DFT results

crystal, case, method, remark, atoms-in-molecules (AIM) charge on Hf in the ground state [e]
fluorinated monoclinic HfO₂(1̄11) surface (18.3 F/nm²), "surface Hf atom (bonded to 4 F and 4 O; 2.2 Å below the adsorbate-free surface's top heavy atom) beside intact adsorbed W(CO)6, areal coverage of 0.76 per square nanometer", r2SCAN on r2SCAN+rVV10 geometries, "the surface is metastable, as it has a lower form; a bond of the surface opens", 2.73